Calculated properties

formula & symmetry & system & theory & result \\
\hline
Zn2HgSeTe2(100) surface & Imm2, No. 44 & 8.6 Å thick film & DFT-PBEsol & mean distance to the nearest neighbour 2.542 Å; distance between the film's outermost nuclei 6.939 Å; shortest distance between two atoms 2.389 Å \\
AlGaP2(11-20) surface & R3m, No. 160 & 11.7 Å thick film & HSE06@PBE & ionization potential 5.98 eV \\